Calculated properties

Within scalar-relativistic PBE0, an isolated neutral Li–Zr atom pair (lowest-energy state found, classical scattering from the repulsive branch, as a function of c.m. collision energy) (remark: not checked against measurements) is found to have a momentum-transfer cross section (at 100 eV) of 2.04 Å², a momentum-transfer cross section (at 300 eV) of 1.03 Å², a momentum-transfer cross section (at 1000 eV) of 0.434 Å² and a momentum-transfer cross section (at 3000 eV) of 0.159 Å².
an isolated neutral H–Pb atom pair (lowest-energy state found, classical scattering from the repulsive branch, as a function of c.m. collision energy) was studied in scalar-relativistic MP2 (remark: not checked against measurements), where its momentum-transfer cross section (at 100 eV) equals 1.29 Å², its momentum-transfer cross section (at 300 eV) equals 0.634 Å², its momentum-transfer cross section (at 1000 eV) equals 0.246 Å² and its momentum-transfer cross section (at 3000 eV) equals 0.0896 Å².
Within scalar-relativistic r2SCAN, an isolated neutral Be–Kr atom pair (lowest-energy state found, classical scattering from the repulsive branch, as a function of c.m. collision energy) (remark: not checked against measurements) is found to have a momentum-transfer cross section (at 100 eV) of 2.37 Å², a momentum-transfer cross section (at 300 eV) of 1.17 Å², a momentum-transfer cross section (at 1000 eV) of 0.494 Å² and a momentum-transfer cross section (at 3000 eV) of 0.187 Å².
Within scalar-relativistic MP2, an isolated neutral S–Nb atom pair (lowest-energy state found, classical scattering from the repulsive branch, as a function of c.m. collision energy) (remark: not checked against measurements) is found to have a momentum-transfer cross section (at 100 eV) of 3.87 Å², a momentum-transfer cross section (at 300 eV) of 2.37 Å², a momentum-transfer cross section (at 1000 eV) of 1.17 Å² and a momentum-transfer cross section (at 3000 eV) of 0.562 Å².